A Zn atom (neighbours O at 1.88, 1.95, 2.05 and 2.12 Å; nearest metal In at 2.96 Å; 2.42 Å from the defect) at an O vacancy (charge +1; the missing O was bonded to 2 In and 2 Zn; nearest metals In at 1.9 Å, In at 2.2 Å, Zn at 2.4 Å, Zn at 3.1 Å and Zn at 3.6 Å) in low-density a-InGaZnO4 (ρ = 5.53 g/cm³) was studied in HSE06 on r²SCAN geometries (remark: a learned potential made the glass; this form is never the stable one in HSE06), where its net s spin on the atom (in its PAW sphere) equals 0.007 electrons, its net p spin on the atom (in its PAW sphere) equals 0.005 electrons and its net d spin on the atom (in its PAW sphere) equals 0.005 electrons.